First-principles data

trigonal SiC (P3m1, No. 156), point defect Sb(Si) (site 2 of 5), site fraction 1/20
functional: DFT (LDA)
theoretical width of the largest electronic gap close to E_F: 1.778 eV
theoretical E_LUMO − E_HOMO: 0.000 eV
experimental value: undoped SiC (phase not stated): band gap = 2.86 eV (single crystal, 300 K, optical absorption)

triclinic GeSi7 (P1, No. 1), neutral point defect Ge(Si) (site 3 of 7), 32-site supercell
functional: DFT (r2SCAN)
theoretical width of the largest electronic gap close to E_F: 0.769 eV
theoretical E_LUMO − E_HOMO: 0.769 eV

GaTe, neutral point defect Te(Ga) (site 2 of 3) in a sheet, 36-site supercell
functional: hybrid DFT (HSE06)
remark: doubtful
theoretical width of the largest electronic gap close to E_F: 0.843 eV

monoclinic GeSn2N4 (Pm, No. 6), point defect C(N) (site 8 of 8), site fraction 1/16
functional: HSE06@PBE
theoretical width of the largest electronic gap close to E_F: 1.409 eV
theoretical E_LUMO − E_HOMO: 1.409 eV
total spin moment m_s of the cell: 1 μB
largest single-site spin moment (m_max): 0.247 μB

monoclinic Pb2ZrTiO6 (Pm, No. 6), neutral point defect V(O) (next to 2 Zr), 30-site supercell
functional: B3LYP
remark: doubtful
theoretical width of the largest electronic gap close to E_F: 1.859 eV

monoclinic GaAl6As7 (Cm, No. 8), point defect Zn(Al) (site 5 of 6), site fraction 1/18
functional: DFT-PBE
theoretical width of the largest electronic gap close to E_F: 0.916 eV
theoretical E_LUMO − E_HOMO: 0.000 eV

monoclinic AsSbS3 (C2/m, No. 12), neutral point defect V(Sb), 30-site supercell
functional: hybrid DFT (HSE06)
theoretical width of the largest electronic gap close to E_F: 1.162 eV
total spin moment m_s of the cell: 1 μB
largest single-site spin moment (m_max): 0.118 μB
experimental value: AsSbS3 (amorphous): optical gap = 1.87 eV (film, 298 K, indirect allowed Tauc fit, after 532 nm laser illumination, optical transmission)

monoclinic Na5MgAg2O4 (C2, No. 5), two dopants in close proximity
functional: DFT (r2SCAN)
theoretical width of the largest electronic gap close to E_F: 0.930 eV
theoretical E_LUMO − E_HOMO: 0.063 eV

ferroelectric LiTaO3, neutral point defect V(Ta), 40-site supercell
functional: DFT (r2SCAN)
theoretical width of the largest electronic gap close to E_F: 2.154 eV
theoretical E_LUMO − E_HOMO: 0.000 eV
experimental value: undoped LiTaO3 (R3c): band gap = 4.7 eV

trigonal WMo3S3Se5 (P3m1, No. 156)
functional: DFT-PBE
theoretical width of the largest electronic gap close to E_F: 0.311 eV
theoretical E_LUMO − E_HOMO: 0.311 eV

trigonal Al6PN2As3 (P31m, No. 157)
functional: hybrid DFT (HSE06)
theoretical width of the largest electronic gap close to E_F: 0.618 eV
theoretical E_LUMO − E_HOMO: 0.618 eV

trigonal Mo4S5Se3 (P3m1, No. 156), point defect Ta(Mo) (site 3 of 4), site fraction 1/12
functional: GFN1-xTB (tight binding)
theoretical width of the largest electronic gap close to E_F: 0.487 eV
theoretical E_LUMO − E_HOMO: 0.000 eV